First-principles data

Compound, Symmetry, Functional, Result
MnRh2O6, P42/mnm, r2SCAN+U, shortest Mn–O distance 1.90 Å; shortest Rh–O distance 1.94 Å
Pu2PCl2, R-3m, r2SCAN+rVV10, shortest Pu–P distance 2.84 Å; shortest Pu–Cl distance 2.85 Å
YNiGaAl3, Cmcm, r²SCAN, shortest Ni–Al distance 2.29 Å; shortest Ga–Al distance 2.86 Å; shortest Y–Al distance 2.95 Å
NaCd2Zn2As3, R-3m, r²SCAN, shortest Zn–As distance 2.45 Å; shortest Cd–As distance 2.68 Å; shortest Na–As distance 3.14 Å
Sr3Ag4Zn4, Immm, r²SCAN, shortest Ag–Zn distance 2.61 Å; shortest Sr–Ag distance 3.39 Å
LaSiF7, P2_1/c, r²SCAN, shortest Si–F distance 1.69 Å; shortest La–F distance 2.34 Å
CsPtHCl6, P1, r2SCAN+rVV10, shortest H–Cl distance 1.45 Å; shortest Pt–Cl distance 2.32 Å; shortest Cs–Cl distance 3.42 Å
C17H14N2O3, P-1, r2SCAN+rVV10, shortest H–O distance 1.01 Å; shortest C–H distance 1.08 Å; shortest C–O distance 1.22 Å; shortest C–N distance 1.34 Å; distance between nearest carbon atoms 1.38 Å